First-principles data

Q: What does GGA-PBEsol give for V3Mn4Ga [Pmmm]?
A: The average volume per atom is 11.6 A^3/atom.

Q: What does r²SCAN give for Rb2UBr6 [Fm-3m] (+3% (001) biaxial strain)?
A: The average volume per atom is 37.9 A^3/atom.